{"formula": "As substituting for Si at the coincidence interface of C54 TiSi2(001) with Si-terminated 3C-SiC(111)", "case": "one solute atom per 0.59 nm², matched at 3:7 surface cells, rotated by 10.7°, SiC strained by 1.6% and 1%, with a the shortest axis and c the longest", "xc": "r2SCAN", "remark": "not checked against measurements; an idealized interface, with no sites tried inside the SiC; includes a transfer of charge that parted faces wouldn't have", "free-surface segregation energy from a substitutional site in bulk TiSi2 (negative if bound) (solute on the SiC fracture surface) [eV]": -0.52}
{"formula": "Al substituting for Si at the coincidence interface of C54 TiSi2(001) with Ru(0001)", "case": "one solute atom per 0.79 nm², matched at 1:3 surface cells, rotated by 29.9°, Ru strained by 2% and 1.4%, with a the shortest axis and c the longest", "xc": "r2SCAN", "remark": "not checked against measurements; an idealized interface, with no sites tried inside the Ru; the conductor would break within itself first", "free-surface segregation energy from a substitutional site in bulk TiSi2 (negative if bound) (solute on the TiSi2 fracture surface) [eV]": -0.71}